Computed values

| Compound | Symmetry | Functional | Minimum over directions of the r2SCAN phonon-limited resistivity ρ at room temperature [μΩ·cm] | r2SCAN electrical resistivity anisotropy ratio (max/min) | r2SCAN electron-phonon resistivity at 77 K in the Ziman approximation [μΩ·cm] | Temperature coefficient of resistivity (TCR) due to electron-phonon scattering at room temperature, calculated with r2SCAN [% per K] | Drude relaxation time at room temperature (r2SCAN) [fs] | r2SCAN plasma frequency [eV] |
|---|---|---|---|---|---|---|---|---|
| MgHfGa<sub>2</sub> | P4/mmm, #123 | DFT-r2SCAN | 9.35 | 1.17 | 1.75 | 0.358 | 14.0 | 5.80 |